First-principles data

Ge3Si3N8 (R3), neutral vacancy on the N sublattice (next to 2 Ge and 1 Si), relative to the pure elements, supercell of 28 atoms by DFT-PBE -> defect formation energy 3.04 eV
Ba3HfTi2O9 (Pmm2), neutral vacancy on the Ba sublattice (site 2 of 2), relative to the pure elements, supercell of 30 atoms by DFT-PBE (remark: doubtful) -> defect formation energy 8.72 eV
InGa3AlSb5 (Imm2), neutral Al-on-Sb antisite (site 5 of 5), 30-atom cell, from the pure elements by PET-MAD-S 1.6 (machine-learned potential) -> defect formation energy 1.69 eV
Ge5SiN8 (I-4), neutral Si self-interstitial, relative to the pure elements, supercell of 28 atoms by DFT-PBEsol (remark: doubtful: it includes the strain energy of another functional's geometry) -> defect formation energy 4.19 eV
wurtzite gallium nitride (P6_3mc), neutral vacancy on the Ga sublattice, 36-atom host supercell, N-rich regime by PET-OMat-S+D3(BJ) (machine-learned potential) -> defect formation energy 6.42 eV
P4S3Se3 (Cm), neutral vacancy on the S sublattice (3-fold site), relative to the pure elements, supercell of 30 atoms by PBE+D3(BJ) -> defect formation energy 1.78 eV
AuMnSn (F-43m), neutral vacancy on the Sn sublattice, relative to the pure elements, supercell of 24 atoms by DFT-PBE -> defect formation energy 2.23 eV
LaYAl2O6 (R32), neutral vacancy on the Y sublattice, relative to the pure elements, supercell of 40 atoms by SevenNet-l3i5 (machine-learned potential) -> defect formation energy 11.20 eV
Hf3Ti2Se6Te4 (P3m1), neutral Hf vacancy (site 3 of 3), 45-atom cell, from the pure elements by PET-OMat-S (machine-learned potential) (remark: doubtful: it includes the strain energy of another functional's geometry) -> defect formation energy 4.00 eV
Ga2S2Te (I4_1md), neutral Te-on-S antisite, relative to the pure elements, supercell of 30 atoms by SevenNet-0 (machine-learned potential) -> defect formation energy 0.57 eV
GeSe (germanium selenide) (Pnma), neutral vacancy on the Ge sublattice, 32-atom supercell at +2% equibiaxial strain parallel to (100), Se-rich growth conditions by DFT (LDA) (remark: doubtful: it includes the strain energy of another functional's geometry) -> defect formation energy 1.48 eV
Hf4Nb2C3N3 (Pm), neutral vacancy on the Nb sublattice (next to 4 C and 2 N), relative to the pure elements, supercell of 24 atoms by DFT-PBE (remark: doubtful: it includes the strain energy of another functional's geometry) -> defect formation energy 3.86 eV
wurtzite magnesium telluride (P6_3mc), neutral vacancy on the Te sublattice, 36-atom host supercell, Te-rich regime by DFT (LDA) (remark: doubtful: it includes the strain energy of another functional's geometry) -> defect formation energy 3.71 eV
Mg5S4Te (R-3m), neutral Mg vacancy (site 3 of 3), 30-atom cell, from the pure elements by DFT-PBE (remark: doubtful: it includes the strain energy of another functional's geometry) -> defect formation energy 3.04 eV
half-Heusler YAuSn (F-43m), neutral Sn-on-Au antisite, 24-atom cell, from the pure elements by DFT-PBE -> defect formation energy 3.06 eV
InAlAsP (Pmm2), neutral In vacancy, 32-atom cell, from the pure elements by DFT-PBEsol -> defect formation energy 3.72 eV